First-principles data

crystal & space group & system & theory & remark & result \\
\hline
gaseous Pt(MeCp)Me & - & name: methyl(methylcyclopentadienyl)platinum & G0W0@ωB97X-D3(BJ)//ωB97X-D3(BJ) & not checked against measurements; a ground state's spin is unsure & binding energy of occupied level 13, counted from the highest, with levels of like energy grouped 15.0 eV; binding energy of occupied level 14, counted from the highest, with levels of like energy grouped 16.9 eV; binding energy of occupied level 15, counted from the highest, with levels of like energy grouped 18.1 eV; binding energy of occupied level 16, counted from the highest, with levels of like energy grouped 21.1 eV; binding energy of occupied level 17, counted from the highest, with levels of like energy grouped 21.2 eV; binding energy of occupied level 18, counted from the highest, with levels of like energy grouped 22.9 eV \\
amorphous InGaZnO4 (cooled at 3 K/ps) & - & O atom (bonded to 1 In, 1 Ga and 2 Zn; 3.75 Å from the defect) at interstitial H (charge -1; as H on metal; nearest metals In at 1.8 Å, Zn at 2.5 Å, Ga at 2.9 Å, In at 3.1 Å and Ga at 3.1 Å) & r2SCAN meta-GGA & such values missed their lab check; a learned potential made the glass; usually not the lowest form at this charge; includes a lasting rearrangement of the glass; the sign means little, as η is near 1 & ¹⁷O NMR quadrupolar coupling parameter C_Q -3.20 MHz; EFG asymmetry parameter η 0.93 \\
gaseous Ni(OH)(iPr-amd) & - & name: (N,N'-diisopropylacetamidinato)(hydroxo)nickel & G0W0@ωB97X-D3(BJ)//ωB97X-D3(BJ) & not checked against measurements & binding energy of occupied level 25, counted from the highest, with levels of like energy grouped 13.7 eV; binding energy of occupied level 26, counted from the highest, with levels of like energy grouped 13.7 eV; binding energy of occupied level 27, counted from the highest, with levels of like energy grouped 13.8 eV; binding energy of occupied level 28, counted from the highest, with levels of like energy grouped 13.9 eV; binding energy of occupied level 29, counted from the highest, with levels of like energy grouped 14.3 eV; binding energy of occupied level 30, counted from the highest, with levels of like energy grouped 14.4 eV \\
homogeneous gas-phase protolytic reaction between Pt(CH3O)Cl(CO)2 and CH3OH producing Pt(CH3O)2(CO)2 and HCl & - & - & ωB97M-V//ωB97X-D3(BJ) & this method missed its lab check on transition metals' reaction enthalpies & ΔH_r(T = 298 K) 83.4 kJ/mol; Δ_rG(100 °C, 1 bar) 92.9 kJ/mol; Δ_rG(200 °C, 1 bar) 95.4 kJ/mol; Δ_rG(300 °C, 1 bar) 97.8 kJ/mol; Δ_rG(400 °C, 1 bar) 100.2 kJ/mol \\
TaClBr4 → TaBr4 + Cl (gas phase) & - & - & CCSD(T)//ωB97X-D3(BJ) & not checked against measurements & bond dissociation energy at 0 K 3.48 eV \\
Si0.5Ge0.5(100)-(2×1), with one Cl on each dimer atom & - & N atom (bonded to 3 H, and to Si of the surface; donating 2 H bonds to Cl) of intact adsorbed NH3, coverage 0.82 per nm² & PBEsol ΔSCF on r²SCAN+rVV10 geometries & one random arrangement of the alloy & N 1s core-level binding energy (CLBE, from the surface's pre-adsorption vacuum level, aligned to one measured peak) 405.45 eV \\
Zn on Si's site near the interface of amorphous SiO2 on amorphous InGaZnO4 & - & 1.1 Å into the amorphous SiO2 from interface 1, at a site bonded to 4 O & HISS & one site in one model; includes a wider rearrangement of the stack; involves a charge at which the stack's own anions bond to each other; not converged with the cell's size; the same calculation in HSE06 missed its lab check & +1/0 trap level above the valence band edge of amorphous InGaZnO4 0.89 eV; 0/-2 trap level above the valence band edge of amorphous InGaZnO4 1.77 eV \\
w-AlN & - & beryllium–titanium complex (Be_Al–Ti_Al), charge +1, spin 1/2, about Cs symmetry, nucleus: Al with 4 N at 1.89 to 1.90 Å, 2.84 Å from the atom with the most spin & PBEsol on HSE06 geometries & the isotropic part lacks core polarization & a_iso(²⁷Al) 8.16 MHz; ²⁷Al anisotropic hyperfine constant b (A∥ = a + 2b) 0.48 MHz \\
bond-breaking step CH3CH2OH* → CH3CH2O* + hydrogen adatom on molybdenum (110) with a preadsorbed CO density of 10.7 nm⁻² & - & 1.12 nm² surface supercell & harmonic transition-state theory on optB88-vdW//rev-vdW-DF2 & the same calculation in rev-vdW-DF2 missed its lab check on clean surfaces' barriers; any barrier to entering the layer is left out & log10 γ (reaction probability per gas-phase collision with the surface, no blocking by the layer, 300 °C) -4.5 \\
Al2O3 & R-3c & cleavage through a sheet of interstitial H in the (01-12) plane, corundum-type structure, 4.1 H per nm² or 1 per primitive cell of the plane, neutral cell, cut between atomic planes 1.35 Å apart, with O outermost on both sides & PBEsol on rescaled r²SCAN geometries & not checked against measurements & change in unrelaxed cleavage energy per H atom with respect to the pristine crystal -1.14 eV; critical stress σ_c for rigid cleavage, estimated at the r²SCAN peak-stress opening 34.4 GPa; peak traction change Δσ_max/σ_max,0 relative to the pure crystal (estimated at the r²SCAN peak opening) -14.5 % \\
α-cristobalite SiO2(101) surface with 4.9 single silanol groups per nm² & - & band of the symmetric Si-C stretch of CH3 bonded to Si (mixed with the symmetric Si-O stretch of O bonded to two Si; one mode per cell) at the reacting site before the step O-SiMe3* + WF6 → O-WF5* + SiMe3F (earlier: SiMe3(NMe2) binds at O-H and loses NMe2 as HNMe2), 1.6 nm² supercell & rev-vdW-DF2 & such values missed their lab check in r2SCAN+rVV10; less sure, as it couples to atoms that were held & harmonic normal-mode frequency 579 1/cm \\
HI_ad → H_ad + I_ad on WSi2(112) (tetragonal, Si termination, preadsorbed O at 14.5 nm⁻²) & - & 1.24 nm² surface supercell & harmonic transition-state theory on rev-vdW-DF2 & this method missed its lab check on clean surfaces' barriers; the surface itself rearranges; the layer rearranges into a lower form than its reference; the layer has a lower arrangement that the search missed; the barrier may be too high, as the path starts above the reactants' lowest state; the layer rearranges into a higher form than its reference, and a lower one may exist; may include a further rebuilding of the surface & log10 of the reverse rate coefficient in s⁻¹ per surface site at 300 °C, for unit coverages of the reacting species -10.0 \\
diffusion of the interstitial H along the coincidence interface of NiAl(110) with Si-terminated 3C-SiC(111) & - & 10:14 surface unit cells, twist angle 10.9°, in-plane strain in SiC of 1.4% and -0.6% & RPBE & the same calculation in r2SCAN missed its lab check; an idealized interface & migration barrier E_m, [001] direction 0.59 eV; migration barrier E_m, [1-10] direction 0.64 eV; excess migration barrier over bulk for the easiest direction 0.09 eV; migration barrier in the easiest direction minus the bulk's, plus the segregation energy -0.48 eV \\
an O vacancy near the interface of amorphous Al2O3 on monolayer WSe2 & - & 2.1 Å into the amorphous Al2O3 from interface 2, at a site bonded to 3 Al & TASK & one site in one model; one charge is only metastable; not converged with the cell's size; a lower structure may be missing; the same calculation in HSE06 missed its lab check & trap level E_t(+2/0) measured from E_V of the WSe2 monolayer -0.07 eV \\
cubic Y2O3 & Ia-3 & interstitial Ni, in the growth that favours it most, with chemical potentials relative to the elements of 0 eV for Ni & r²SCAN with HSE06 band edges & a lower state may be missing; the defect may not keep this charge in a larger cell; not checked against measurements & formation energy at the VBM for charge state -3 19.75 eV; formation energy at the VBM for charge state -4 25.79 eV \\
diamond cubic Si & No. 227 & interstitial rhodium atom (Rh_i), charge +1, spin 1, about Td symmetry, nucleus: Si with 4 Si at 2.36 Å, 6.08 Å from the atom with the most spin, mean of 24 alike & DD-PBE0 on HSE06 geometries & the isotropic part lacks core polarization & isotropic hyperfine constant a(²⁹Si) -0.56 MHz; b(²⁹Si) (A∥ = a + 2b) -0.54 MHz \\
clean (100)-oriented TiN surface & - & C atom (bonded to 2 H and 2 C) of intact adsorbed Si(nPr)(OMe)3, surface coverage 0.56 nm⁻² & r²SCAN ΔSCF on r²SCAN+rVV10 geometries & not checked against measurements; the hole is probably overscreened in this small cell & core-level C 1s binding-energy shift (relative to C bonded to 2 H and 2 C in gaseous Si(nPr)(OMe)3, after adding the adsorbate-free surface's work function) -1.72 eV; final-state (screening) part of the C 1s shift (relative to C bonded to 2 H and 2 C in gaseous Si(nPr)(OMe)3, after adding the adsorbate-free surface's work function) -2.02 eV \\
amorphous In-Ga-Zn oxide (In:Ga:Zn = 1:1:2) & - & Zn atom (bonded to 4 O; 3.52 Å from the defect) at an O vacancy holding one H (charge +1; as H on metal; the missing O was bonded to 1 Ga and 3 Zn; nearest metals Zn at 1.8 Å, Zn at 1.8 Å, Zn at 2.2 Å, Ga at 2.7 Å and Zn at 3.3 Å) & LAK on r²SCAN geometries & such values missed their lab check; a learned potential made the glass; the sign means little, as η is near 1 & ⁶⁷Zn quadrupolar coupling constant C_Q -10.7 MHz \\
bond-breaking step RuOF4* → RuF4* + oxygen adatom on ruthenium (0001) with a preadsorbed C2H5 density of 4.9 nm⁻² & - & 1.02 nm² surface supercell & harmonic transition-state theory on optB88-vdW//rev-vdW-DF2 & the same calculation in rev-vdW-DF2 missed its lab check on clean surfaces' barriers; the layer has a lower arrangement that the search missed; the saddle has no imaginary mode on a rigid slab; the search may have missed a lower arrangement of the layer; any barrier to entering the layer is left out; may be too fast, as any rise to the separated fragments isn't counted & log10 γ (reaction probability per gas-phase collision with the surface, no blocking by the layer, 300 °C) 0.0 \\
zircon-type O4SiZr & - & zirconium-site yttrium (Y_Zr), spin magnetic moments of 1 and 0 μB in charge states 0 and -1, respectively & HISS & the carrier changes its orbital on the way; from an extrapolated curve; such barriers missed their lab check, and real ones can be far lower & classical hole trapping barrier from configuration-coordinate potential energy curves, defect charge -1 before capture 0.11 eV; Marcus-theory energy barrier to hole capture, initial charge -1 0.13 eV \\
initially uncovered monoclinic-phase HfO2 (-111) facet following adsorption of 6.9 HCl per square nanometre & - & reaction HCl(g) → HCl(surface, split or whole), surface unit cell of 1.31 nm² & RPBE//r²SCAN+rVV10 & not checked against measurements; a rebuilt layer, which a real surface needn't reach & interval-averaged reaction energy (coverage from 5.3/nm² to the current coverage) 0.19 eV \\
Cu diffusion along the coherent interface of Al(111) with Ti-terminated TiN(111) & - & 1:1 surface unit cells, twist angle 0°, in-plane strain in TiN of -5.6% and -5.6% & r2SCAN meta-GGA & this method missed its lab check; an idealized interface & sum of migration energy along [-101] and any defect formation energy 1.31 eV; sum of migration energy along [1-21] and any defect formation energy 1.31 eV; activation energy in the easiest direction minus the bulk value -0.08 eV; activation enthalpy of s·δ·D_gb relative to volume diffusion, lowest-energy direction -0.04 eV \\
Os2Al3 & I4/mmm & free-standing 0.36 nm thick (101) film, 6 atomic layers, both faces Al-terminated and cut 0.59 Å above the next Al layer, 300 K, current along [1-1-1] & PBEsol + non-self-consistent spin-orbit coupling on rescaled r²SCAN geometries & not checked against measurements & conductance per unit width in the ballistic limit (Fermi energy shifted by -0.2 eV) 1.09 G₀/nm; conductance per unit width in the ballistic limit (Fermi energy shifted by -0.1 eV) 1.05 G₀/nm; conductance per unit width in the ballistic limit (Fermi energy shifted by +0.1 eV) 1.31 G₀/nm; conductance per unit width in the ballistic limit (Fermi energy shifted by +0.2 eV) 0.977 G₀/nm \\
N6Ta5 & No. 193 & nitrogen-site tin (Sn_N) & optB86b-vdW on r²SCAN geometries & not checked against measurements & defect formation energy of dissolved Sn, chemical potentials set by bulk Sn and N2 6.75 eV \\
AlGa3P4 & No. 215 & interstitial sodium atom (Na_i), ordered alloy, chemical potentials referenced to the elemental phases & HSE06 hybrid DFT & a lower state may be missing; not checked against measurements & energy of defect formation with the Fermi level at the gap centre 1.35 eV; favored charge state for the Fermi level at the gap center 1 e; formation energy at the VBM for charge state +1 0.20 eV \\
Hf0.5Zr0.5O2 in the antipolar Pbca structure, dual-substituted on the cation sublattice with 3.12% Ca and 3.12% W & - & fully relaxed, single Hf15Zr15CaWO64 SQS & r²SCAN+rVV10 & not checked against measurements & minimum pseudocubic lattice parameter 5.015 angstrom; intermediate-length cell edge in the pseudocubic setting 5.071 angstrom; longest pseudocubic lattice parameter 5.239 angstrom \\
4-layer stack of BN in Ab Ca Ac Cb stacking & - & stacking sequence read from the bottom up, capital letters denote anions & optB86b-vdW & not checked against measurements; this method probably binds layers somewhat too strongly & E_b per interface 25.30 meV/Å^2 \\
elementary step RuO3(OH)* → RuO3* + OH* on RuAl(110) with mixed Al/Ru termination & - & - & r²SCAN+rVV10//rev-vdW-DF2 & the same calculation in rev-vdW-DF2 missed its lab check; the slab's lower magnetic state isn't used; further bonds break past the saddle & reaction barrier measured from the adsorbed reactant 0.12 eV \\
reaction Sc(N(CH3)2)3* → Sc(CH3NCH2)(N(CH3)2)2* + H* on Al/Sc-terminated Al3Sc(111) precovered with 3.4 N(CH3)2 per nm² & - & 2.03 nm² surface supercell & harmonic transition-state theory on r²SCAN+rVV10//rev-vdW-DF2 & the same calculation in rev-vdW-DF2 missed its lab check on clean surfaces' barriers; the surface itself rearranges; the layer rearranges into a higher form than its reference, and a lower one may exist; may be too fast, as any rise to the separated fragments isn't counted & log10 γ (reaction probability per gas-phase collision with the surface, no blocking by the layer, 300 °C) -2.4 \\
OH/Cl-covered GaN(0001), 3 Cl per 4 top Ga & - & coverage 0.95 × 10¹⁴ cm⁻², molecular state & HSE06-D3//r²SCAN+rVV10 & not checked against measurements; the slab has an unscreened polarization field; at best metastable, as a reacted form is lower in r2SCAN+rVV10 & E_ad (negative values indicate attraction to the surface) -1.29 eV \\
surface formed by adsorbing HBr on bare GaAs(110) at an areal density of 6.7 nm⁻² & - & removal of one surface atom as AsBr3(g), surface unit cell of 1.35 nm² & RPBE//r²SCAN+rVV10 & not checked against measurements; a rebuilt layer, which a real surface needn't reach; an upper bound & energy cost of removal at the easiest site found, with any ligands abstracted from the surface 2.05 eV \\
hydroxylated rutile SnO2(110) slab, 4.7 terminal OH and 4.7 μ-OH per nm² & - & surface O atom (bonded to H and Sn, and to Zn of the adsorbate; donating an H bond to O; 0.1 Å above the adsorbate-free surface's top heavy atom) beside the adsorbed product of the step O-ZnEt* + H2O → O-Zn(OH)* + C2H6 (earlier: ZnEt2 binds at O-H and loses Et as C2H6), surface coverage 0.78 nm⁻² & r²SCAN on r²SCAN+rVV10 geometries & the product may have lower forms & ground-state q_Bader(O) -1.27 e; final-state partial charge on O from Bader analysis, including the charge of the core hole -0.80 e \\